First-principles data

[r2SCAN+rVV10] Si0.5Ge0.5(100)-2×1 with 1 ML of H (one on every dimer atom), surface Si atom (bonded to H, Si and Ge, and to C of the adsorbate; 0.1 Å above the adsorbate-free surface's top heavy atom) beside reacted ZnMe2 (split into CH3Zn (on Ge) and CH3 (on Si)), adsorbed at an areal density of 0.82/nm² (remark: one random arrangement of the alloy; other products may be lower): Si–H bond length = 1.49 angstrom, length of the Si–Si bond = 2.36 angstrom, Si–Ge bond length = 2.39 angstrom, Si–C bond length to the adsorbate = 1.88 angstrom
[r2SCAN+rVV10] hydroxylated wurtzite ZnO(10-10), with 3.0 terminal OH, 3.0 bridging OH and 3.0 H2O per nm², Si atom (in ClH2Si; bonded to 2 H and Cl, and to O of the surface) of the adsorbed product of the step O-H* + SiH2Cl2 → O-SiH2Cl* + HCl, coverage 0.75 per nm² (remark: the product may have lower forms): Si–H bond length = 1.48 angstrom, Si–Cl bond length = 2.08 angstrom, length of the Si-O bond to the substrate = 1.61 angstrom, height z (z = 0 at the top heavy atom of the adsorbate-free surface) = 1.5 angstrom